crystal	functional	energy of formation ΔEf from a machine-learned interatomic potential [eV/atom]	E − E(mixture or other trial) by ML potential [meV per atom]	pressure predicted by a machine-learning interatomic potential for the DFT-relaxed cell [GPa]	lab value
α-ferrous sulfate	the learned potential PET-OMATPES (at r2SCAN's structures)	-1.522	-121	-1.5	formation enthalpy -928.85 kJ/mol (298 K)